{"compound": "Ni on Si's site near the interface of pseudomorphic Si0.75Ge0.25 on Si(001)", "system": "d = 1.9 Å into Si from interface 1, 4 bonded Si neighbours", "method": "DFT-HSE06", "remark": "one site in one model; this method missed its lab check", "isotropic HFCC (61Ni) of the atom with the largest spin population, charge state +1 [MHz]": 18.2}